First-principles data

| Compound | Case | Functional | Remark | Result |
|---|---|---|---|---|
| Sb_4 cluster supported on a WSe₂ monolayer | unreacted adsorbed state | rev-vdW-DF2 | the same calculation in r2SCAN+rVV10 missed its lab check | energy of the heaped or upright form less the flat-lying form -1.68 eV |
| Si at the Σ13 (31-40)[0001] STGB in hcp Ru | one solute per 0.83 nm² of boundary area | r2SCAN meta-GGA | not checked against measurements; the host has moments that may be an artifact | energy change on moving the solute from a substitutional site in bulk Ru to its most stable site on either fracture surface -1.89 eV |